Computed values

Q: What does r2SCAN give for an H atom (neighbours Zn at 1.86 Å (which has 4 O), In at 1.98 Å (4 O), In at 2.23 Å (6 O); nearest O at 2.44 and 2.57 Å) at interstitial H (charge -1; as H on metal; nearest metals Zn at 1.9 Å, In at 2.0 Å, In at 2.2 Å, Zn at 3.2 Å and Ga at 3.3 Å) in amorphous In-Ga-Zn-O (In:Ga:Zn = 5:1:6) (remark: such values missed their lab check, which had only other elements; a learned potential made the glass; usually not the lowest form at this charge)?
A: The ²H quadrupole coupling constant C_Q is 0.038 MHz and the electric-field-gradient (EFG) asymmetry η is 0.70.

Task: estimate the scalar-relativistic r²SCAN result for an isolated Mn⁰–Hg⁰ atom pair (lowest electronic state found, head-on collision, by centre-of-mass energy) (remark: not checked against measurements).
Answer: r$_{min}$(E = 1 eV) 2.250 angstrom, r$_{min}$(E = 3 eV) 2.007 angstrom, r$_{min}$(E = 10 eV) 1.713 angstrom, r$_{min}$(E = 30 eV) 1.436 angstrom, r$_{min}$(E = 100 eV) 1.128 angstrom and r$_{min}$(E = 300 eV) 0.879 angstrom

Q: What does PBEsol give for wurtzite GaN alloyed with Mg and Zr at 4.17% and 4.17% of the cation sites, respectively (stress-free, one quasi-random Ga44Mg2Zr2N48 cell) (remark: the same calculation in r2SCAN+rVV10 missed its lab check)?
A: The ε$_{∞}$ perpendicular to c is 5.94 and the high-frequency relative permittivity ε$_{∞}$ along c is 6.15.

Task: estimate the HSE06 on r²SCAN geometries result for an O atom (bonded to 2 In and 2 Zn at 1.90 to 2.38 Å) in melt-quenched amorphous InGaZnO$_{4}$ (quench rate 270 K/ps) (defect-free, quenched sample 1) (remark: such values missed their lab check; a learned potential made the glass).
Answer: C_Q (e²qQ/h) of ¹⁷O 3.36 MHz